crystal; space group; functional; remark; magnetic moment [Bohr magnetons per atom]
O₆RbReTa; Imma; r²SCAN+rVV10; -; 0.11
F₅FePt; P1̄; r²SCAN+U; -; 0.00
Cs2KP7; P1; r²SCAN+rVV10; -; 0.00
AcGa2Si2; I4/mmm; r²SCAN; -; 0.00
lithium carbonate; Cm; r²SCAN0; -; 0.00
Fe₃O₁₄Te₃; P1; r²SCAN+U; the magnetic order is undecided; 0.20
SrLu2HfO6; P21; r²SCAN; -; 0.00
AlMg₃NaS₅; Cm; r²SCAN+rVV10; -; 0.00
K2Sn(CO3)2; R-3m; r²SCANh; -; 0.00
Cl₆Fr₂NaSb; R3̄m; HSEsol; -; 0.00
Li₄MgP₂; R3̄m; r²SCAN; -; 0.00
Rb3Mo7S14F3; P-1; r²SCAN+rVV10; -; 0.00